First-principles data

VRhZn (space group P4/nmm), -1% biaxial strain in the (001) plane / PET-OMAD-S (machine-learned potential) / wavenumber of the lowest-lying optical phonon at the Brillouin zone centre (negative if imaginary): 101.3 cm-1